crystal; system; method; remark; Bader charge of Zn (ground state) [e]; Bader charge of Zn (with the core hole, counting its charge) [e]; range of the initial-state Zn 2p3/2 shifts over the like atoms (highest less lowest) [eV]
hydroxylated wurtzite ZnO(0001), with 5.6 bridging OH per nm²; "surface Zn atom (bonded to 5 O; 1.2 Å below the adsorbate-free surface's top heavy atom; one of 2 alike) beside reacted EtSH (split into C2H5S (on Zn) and H (on O)), coverage 0.92 per nm²"; r²SCAN on r²SCAN+rVV10 geometries; "the slab has an unscreened polarization field; other products may be lower"; 1.33; 1.91; 0.11